Computed values

r2SCAN+U gives BaMn2(P2O7)2 (space group #2) a r.m.s. amplitude of vibration of phosphorus parallel to the a axis at 298 K of 0.073 Å, a root-mean-square displacement of phosphorus atoms along b at 298 K of 0.070 Å, an rms thermal displacement of P atoms parallel to c at 298 K of 0.077 Å, a r.m.s. amplitude of vibration of oxygen parallel to the a axis at 298 K of 0.095 Å, a root-mean-square displacement of oxygen atoms along b at 298 K of 0.092 Å and an rms thermal displacement of O atoms parallel to c at 298 K of 0.098 Å.
r2SCAN+rVV10 predicts that CaLa2Te4 (space group #122) has an rms thermal displacement of Ca atoms parallel to c at 298 K of 0.169 Å, a r.m.s. amplitude of thermal vibration of Ca transverse to the c-axis at T = 298 K of 0.110 Å, an rms thermal displacement of La atoms parallel to c at 298 K of 0.096 Å, a r.m.s. amplitude of thermal vibration of La transverse to the c-axis at T = 298 K of 0.100 Å, an rms thermal displacement of Te atoms parallel to c at 298 K of 0.102 Å and a r.m.s. amplitude of thermal vibration of Te transverse to the c-axis at T = 298 K of 0.099 Å.